Calculated properties

* In4AlAs2Sb3 [Cm]: PET-MAD-S 1.6 (machine-learned potential) formation energy per atom -0.30 eV/atom
* cubic YNiSb [F-43m]: SevenNet-l3i5 (machine-learned potential) bulk modulus B_0 102 GPa
* HfSiO4 [Cmmm]: PBE0@PBE calculated electronic band gap 4.44 eV; vs measured: HfSiO4 (amorphous): band gap 6.0 eV
* Lu2Pt2BiSb [R3m], (11-20) surface, 9.2 Å film: PBE valence band maximum below the vacuum level 3.48 eV